DFT results

Compound  Space group  System  Theory  Ionization energy [eV]
copper germanate (CuGeO$_3$)  C2/m  (100)-oriented surface  r2SCAN+U+rVV10  7.46
SnONH  R3m  (11$\bar{2}$0)-oriented surface  r2SCAN+rVV10  6.08
AgCu$_2$PSe$_4$  I$\bar{4}$2m  (001)-oriented surface  r2SCAN meta-GGA  5.04
AgCr2F7  C2/c  (100) surface  r2SCAN meta-GGA  5.53